Calculated properties

| formula | symmetry | functional | calculated band gap Eg [eV] |
|---|---|---|---|
| GaMg2Si3Y6 | I4mm | r2SCAN+D3(BJ)-ATM | 0.00 |